{"compound": "WRu₃", "space_group": "Imm2", "method": "DFT-r2SCAN", "shear modulus [GPa]": 175, "Young's modulus [GPa]": 447, "Poisson ratio": 0.28, "density [g/cm³]": 14.4, "hydrostatic bulk modulus [GPa]": 332, "universal anisotropy index": 0.05}
{"compound": "La₄PtAgAu₂", "space_group": "R3̄m", "method": "DFT-r2SCAN", "mean Bader charge (La) [e]": 1.44, "mean Bader charge (Pt) [e]": -1.87, "mean Bader charge (Ag) [e]": -0.94, "mean Bader charge (Au) [e]": -1.48}